## amorphous indium gallium zinc oxide with an atomic ratio of In:Ga:Zn = 4:1:1, O atom (neighbours Ga at 1.90 Å (which has 4 O), In at 2.23 Å (5 O), In at 2.26 Å (6 O), In at 2.28 Å (6 O); 3.59 Å from the defect) at an O vacancy holding one H (charge -1; as H on metal; the missing O was bonded to 1 In and 2 Ga; nearest metals Zn at 1.7 Å, In at 1.8 Å, In at 2.3 Å, In at 2.4 Å and Ga at 3.5 Å)
LAK ΔSCF on r2SCAN geometries results
remark: not checked against measurements; a learned potential made the glass; metals trap two of the electrons, and in HSE06 such forms are almost never as stable as charge +1; without the cell's charged background, about 0.2 eV higher per unit of positive charge
core-level O 1s binding-energy shift (relative to its element's mean in the defect-free film): -0.25 eV

## HfO2 on Si(001), O atom (bonded to 3 Hf at 1.99 to 2.32 Å; 3.3 Å from the defect's centre; 3.0 Å into the amorphous HfO2 from the interface) at an O vacancy (charge +2; 4.2 Å into the amorphous HfO2 from the interface) in a stack
r2SCAN ΔSCF on HSE06 geometries results
remark: atoms' shifts narrowly missed their lab check; one small model of the interface; includes a wider rearrangement of the stack; atoms move off their sites; the defect has rebonded away from its first site; not converged with the cell's size
core-level O 1s binding-energy shift (relative to the same atom without the defect): 1.15 eV

## amorphous Al2O3 on amorphous InGa3Zn2O8, O atom (bonded to 2 Al at 1.78 to 1.89 Å and 1 Ga at 1.90 Å; 1.4 Å into the amorphous Al2O3 from the interface) in a stack
PBEsol ΔSCF on HSE06 geometries results
remark: atoms' shifts narrowly missed their lab check; one small model of the interface; includes this model's interface dipole
core-level O 1s binding-energy shift (relative to the mean line inside the amorphous InGa3Zn2O8): 0.58 eV
initial-state part of the O 1s shift (relative to the mean line inside the amorphous InGa3Zn2O8): -0.11 eV
final-state (screening) part of the O 1s shift (relative to the mean line inside the amorphous InGa3Zn2O8): 0.69 eV

## bare Ru(0001), O atom (in Cl2MoO; bonded to Mo, and to Ru of the surface) of the adsorbed product of the step MoO2Cl2 → MoOCl2* + O*, coverage 0.99 per nm²
RPBE ΔSCF on r2SCAN+rVV10 geometries results
remark: not checked against measurements; the product may have lower forms
core-level O 1s binding-energy shift (relative to O bonded to Mo in gaseous MoO2Cl2, after adding the adsorbate-free surface's work function): -3.17 eV

## α-cristobalite SiO₂(101) slab with single (Q3) silanols at a coverage of 4.9 nm⁻², O atom (in a molecule with no bond to the surface; bonded to C; accepting 2 H bonds from O) of intact adsorbed benzaldehyde, coverage 0.61 per nm²
r2SCAN ΔSCF on r2SCAN+rVV10 geometries results
remark: not checked against measurements
core-level O 1s binding-energy shift (relative to O bonded to C in gaseous benzaldehyde): 0.56 eV
initial-state part of the O 1s shift (relative to O bonded to C in gaseous benzaldehyde): 1.35 eV
final-state (screening) part of the O 1s shift (relative to O bonded to C in gaseous benzaldehyde): -0.79 eV

## SiO2 on Si(001) under 1.5% biaxial compression, O atom (bonded to 2 Si at 1.63 to 1.69 Å with an angle of 117°; 3.3 Å from the defect's centre; 0.5 Å into the Si from the interface) at a Si dangling bond (backed by three Si, a model of the Pb1 centre) (charge 0; spin moment 1 μB; 1.0 Å into the Si from the interface) in a stack
r2SCAN ΔSCF on HSE06 geometries results
remark: atoms' shifts narrowly missed their lab check; one small model of the interface; the mean of any spin-split line; includes this model's interface dipole
core-level O 1s binding-energy shift (relative to the mean line inside the amorphous SiO2 without the defect): -1.64 eV

## amorphous indium gallium zinc oxide with an atomic ratio of In:Ga:Zn = 2:2:1, O atom (neighbours Ga at 1.85 Å (which has 4 O), Ga at 1.96 Å (5 O), In at 2.09 Å (6 O)), defect-free, quenched sample 6
LAK ΔSCF on r2SCAN geometries results
remark: not checked against measurements; a learned potential made the glass
core-level O 1s binding-energy shift (relative to its element's mean in the defect-free film): -0.06 eV

## orthorhombic Hf0.5Zr0.5O2(100) on amorphous SiO2, O atom (bonded to 1 H at 0.96 Å, 1 Si at 1.67 Å and 1 Zr at 2.32 Å; bonded to the added H; 0.9 Å into the amorphous SiO2 from the interface) at interstitial H (charge +1; 1.4 Å into the amorphous SiO2 from the interface) in a stack
r2SCAN ΔSCF on HSE06 geometries results
remark: atoms' shifts narrowly missed their lab check; one small model of the interface; the alloy is an ordered stand-in
core-level O 1s binding-energy shift (relative to the same atom without the defect): 3.37 eV